DFT results

formula; symmetry; case; functional; result; experimental value
ScMg2Zn; Pmma, #51; spin-orbit: if heavy; r2SCAN; r2SCAN resistivity of a square wire of width 8 nm at room temperature, including any spin-orbit correction 41.1 μΩ-cm; -
Zr4CuGe; I422, #97; -; anisotropic Eliashberg theory in PBEsol; T_c obtained by solving the anisotropic Eliashberg equations 4.1 K; -
La5Au2; C2/c; (100) surface; r2SCAN; surface energy γ 0.86 J/m2; -
hcp Nb; P63/mmc; no spin; r2SCAN; "density ρ 8.31 g/cc; energy of cohesion 6.12 eV per atom; N(E_F) 1.336 per eV per atom"; "Nb (Im-3m): cohesive energy = 7.48 eV per atom (heat of atomization); Nb (phase not stated): density = 8600 kg/m³ (100 K)"
Li2SnSeS2; Cmc21; -; derived from AMSET without the carriers' screening of phonons (r2SCAN's bands fitted to HSE06's, with spin-orbit coupling), and from the phonons' Boltzmann equation (r2SCAN+rVV10); peak p-type ZT at 600 K with the lattice thermal conductivity scaled from 300 K 0.11; -
Ba3Zr2O7; I4/mmm; -; r2SCAN; "optical permittivity ε_opt 4.27; minimum optical vibrational frequency 67 cm⁻¹; highest Γ-point phonon frequency including LO–TO splitting 678 cm⁻¹"; -
Y5Si3H; P63/mcm, #193; -; r2SCAN; "density ρ 4.52 g/cc; ΔE vs. competing phases 6 meV per atom; energy of cohesion 4.90 eV per atom; N(E_F) 0.47 per eV per atom"; -
SnVO4; Cmmm; -; Boltzmann equation in r2SCAN+U; "proportion of κ_lat carried by intermode tunnelling at room temperature calculated with r2SCAN+U 1.94 %; mean phonon Γ/ω (r2SCAN+U, 300 K) 1.7 %"; -